Zr8C3N2(110) surface in #12, 11.1 Å film / HSE06 hybrid DFT (remark: doubtful: it includes the strain energy of another functional's geometry) / surface energy: 2.22 J/m²
L12 Mn3Sb(111) surface, 8.7 Å film / LDA+SOC (remark: doubtful: it includes the strain energy of another functional's geometry) / surface energy: 0.72 J/m²